The Ti termination of the (111) surface of TiN (titanium nitride) (Fm-3m, #225) (unreconstructed surface) was studied in r²SCAN+rVV10 on rescaled PBEsol geometries (remark: not checked against measurements), where its E<sub>vac</sub> − E<sub>F</sub> equals 4.88 eV. iodine adsorbed on Pt(111) at a coverage of 0.25 monolayer was studied in r²SCAN+rVV10 (remark: the slab's magnetism may be an artefact; the added element's arrangement is assumed), where its E<sub>vac</sub> − E<sub>F</sub> equals 4.56 eV. A triangle-shaped rhodium nanoisland containing 10 atoms on the (111) terrace of Rh (Fm-3m, #225) (unreconstructed, monolayer-high, unfaulted stacking, 6×6 supercell, B-type step edges (triangular microfacets)) was studied in GGA-PBEsol, where its E<sub>vac</sub> − E<sub>F</sub> equals 4.83 eV. Within GGA-PBEsol, the (10-12) surface of Co (P63/mmc) (unreconstructed, terrace ending in a close pair of planes, vicinal to (10-11), lowest-energy edge termination in PBEsol, whose least coordinated atom is Co with 7 neighbours) (remark: not checked against measurements) is found to have an E<sub>vac</sub> − E<sub>F</sub> of 4.59 eV. In the lab, Co (hcp, P63/mmc) shows a work function of 5 eV. The (855) surface of W (Im-3m) (unreconstructed, vicinal to (211)) was studied in GGA-PBEsol (remark: not checked against measurements), where its E<sub>vac</sub> − E<sub>F</sub> equals 4.30 eV. When W (bcc, Im-3m) is measured, the work function is 4.5 eV.